[SevenNet-l3i5 (machine-learned potential)] Au₃Sc₄ in R3̄m: shear modulus (Hill average) = 21.00 GPa, Young's modulus (Hill average) = 58.08 GPa, elastic constant C11 = 113.6 GPa, elastic constant C12 = 75.52 GPa, elastic constant C13 = 67.10 GPa, elastic constant C33 = 101.4 GPa
[r2SCAN+D3(BJ)] monoclinic As₂Se₃, uniaxially strained by -3% along [001], zero transverse strain: mean distance to the nearest neighbour = 2.399 Å, shortest distance from As to its first shell of neighbours = 2.389 Å, longest distance from As to its first shell of neighbours = 2.437 Å